- alpha-quartz SiO$_{2}$, N-C pair (N$_{O}$–C$_{Si}$), q = -1: r2SCAN (remark: such values missed their lab check) initial-state O 1s binding-energy shift from the perfect crystal (one atom 1.8 Å from the defect's centre) -1.05 eV, initial-state O 1s binding-energy shift from the perfect crystal (one atom 1.9 Å from the defect's centre, the lower in value of 2 sorts there) -1.28 eV, initial-state O 1s binding-energy shift from the perfect crystal (one atom 1.9 Å from the defect's centre, the higher in value of 2 sorts there) -1.20 eV, initial-state O 1s binding-energy shift from the perfect crystal (one atom 3.0 Å from the defect's centre) -1.18 eV, initial-state O 1s binding-energy shift from the perfect crystal (one atom 3.2 Å from the defect's centre) -0.85 eV, initial-state O 1s binding-energy shift from the perfect crystal (one atom 3.3 Å from the defect's centre) -1.25 eV